O vacancy with extra NH, near the a-Al₂O₃/a-SiO₂ interface, 0.6 Å into the amorphous Al2O3 from interface 1
functional: r2SCAN
remark: one site in one model; the glass itself may hold the carrier; the same calculation in HSE06 missed its lab check
(+1/0) charge transition level above the a-Al₂O₃ VBM: 0.45 eV